DFT results

When ZrTiPd (I4mm) is calculated with DFT (PBEsol), the formation energy is -0.46 eV/atom.
We ran DFT-LDA on Ca3Ag2 (P4/mbm) (remark: doubtful: it includes the strain energy of another functional's geometry) and found that its formation energy is -0.30 eV/atom.
When Ag4Cd2SiGeS8 (Pm) is calculated with AM05 (remark: doubtful: it includes the strain energy of another functional's geometry), the formation energy is -0.35 eV/atom.
We ran TPSS on Zr2TiGe2 (P4/mbm) (remark: doubtful: it includes the strain energy of another functional's geometry) and found that its formation energy is -0.85 eV/atom.
We ran SCAN on Y2Sc2Cu4O4Te3Se (I4mm) (remark: doubtful: it includes the strain energy of another functional's geometry) and found that its formation energy is -1.97 eV/atom.
When SrSnO3 (strontium stannate) (R-3c) is calculated with RPA@r2SCAN (remark: doubtful: it includes the strain energy of another functional's geometry), the formation energy is -2.54 eV/atom.
When Ta2Rh2In (I4/mmm) is calculated with r2SCAN meta-GGA, the formation energy is -0.48 eV/atom.
When InSb3S6 (Cmc21) is calculated with r2SCAN+D3(BJ), the formation energy is -0.40 eV/atom.
We ran PET-OMAD-S (machine-learned potential) on Sr6GeN2 (C2/m) and found that its formation energy is -0.52 eV/atom.
When ScWN3 (P21/m) is calculated with MACE-MPA-0 (machine-learned potential), the formation energy is -1.00 eV/atom.
When ZnTa2N4 (Fd-3m) is calculated with MACE-MPA-0 (machine-learned potential), the formation energy is -0.84 eV/atom.
When Hf2IrSi2 (P4/mbm) is calculated with MACE-MPA-0 (machine-learned potential), the formation energy is -0.94 eV/atom.
When Au4Si (C2221) is calculated with MACE-MPA-0 (machine-learned potential) (remark: doubtful), the formation energy is -0.01 eV/atom.
We ran rVV10 on W3ReSe7Te (Pm) and found that its formation energy is -0.28 eV/atom.
When Pd9NiSn2 (P4/mmm) is calculated with r2SCAN meta-GGA (remark: not the ground state; doubtful), the formation energy is -0.29 eV/atom.
We ran r2SCAN+D3(BJ)-ATM on SnHgS2 (P-3m1) and found that its formation energy is -0.40 eV/atom.
We ran r2SCAN+SOC on BaSrRh6Zn4 (P6/mmm) and found that its formation energy is -0.36 eV/atom.
When Hf2ScPdCu2Zn3 (Amm2) is calculated with MS-PBEl (remark: doubtful: it includes the strain energy of another functional's geometry), the formation energy is -0.38 eV/atom.
When SrMgAu2Ge2 (P-3m1) is calculated with r2SCAN+SOC, the formation energy is -0.57 eV/atom.
We ran DFT (PBEsol) on Sr5O4 (I4/m) and found that its formation energy is -2.41 eV/atom.
When Mg2Au2Ag3 (C2/m) is calculated with PET-OMAD-S (machine-learned potential), the formation energy is -0.29 eV/atom.
We ran MACE-MPA-0 (machine-learned potential) on RhCoZnSn (F-43m) and found that its formation energy is -0.24 eV/atom.
We ran r2SCAN meta-GGA on Au5Ag (Cmmm) and found that its formation energy is -0.04 eV/atom.
We ran vdW-DF2 on a 2D sheet of RuS (ruthenium monosulfide) (P4/nmm) (1L) and found that its formation energy is -0.33 eV/atom.
When CsBF4 (Pnma) is measured, the formation enthalpy is -1887.8 kJ/mol (298 K). We ran DFT (PBEsol) on CsBF4 (cesium tetrafluoroborate) (Pnma) and found that its formation energy is -3.07 eV/atom.
We ran r2SCAN+D3(BJ)-ATM on ordered Sn0.5Ge0.5 (P21) and found that its formation energy is 0.14 eV/atom.
When AgZnGaSe3 (Cm) is calculated with optB86b-vdW (remark: doubtful: it includes the strain energy of another functional's geometry), the formation energy is -0.47 eV/atom.
We ran r2SCAN meta-GGA on TaMn4Al3 (P4/mmm) and found that its formation energy is -0.23 eV/atom.
We ran r2SCAN+D3(BJ)-ATM on ordered Hf0.6Ti0.4Se2 (C2/m) (remark: doubtful: it includes the strain energy of another functional's geometry) and found that its formation energy is -1.44 eV/atom.
When Sc3RhNi2SiGe2 (Amm2) is calculated with MS0 (remark: doubtful: it includes the strain energy of another functional's geometry), the formation energy is -0.89 eV/atom.
When Ag5Pd3Al (Imm2) is calculated with LAK (remark: doubtful: it includes the strain energy of another functional's geometry), the formation energy is -0.12 eV/atom.
We ran r2SCAN meta-GGA on Cd2Hg2ZnSe4S (Cm) and found that its formation energy is -0.56 eV/atom.